Simulation summary

r2SCAN+rVV10 gives tricarbonyl(1,3-cyclohexadiene)ruthenium adsorbed on Ru(0001), with a quarter layer of O in hcp hollows (2×2) (coverage 0.99 per nm², intact) a shortest bond from adsorbate Ru to surface Ru of 2.72 Å, a shortest bond length between an C atom of the adsorbate and an Ru atom of the surface of 2.16 Å, a shortest bond length between an O atom of the adsorbate and an Ru atom of the surface of 2.15 Å, a largest Δr(C–O) upon adsorption of 0.096 Å, a largest Δr(Ru–C) upon adsorption of 0.082 Å and a largest-magnitude change in C-C bond length on adsorption (signed) of -0.011 Å.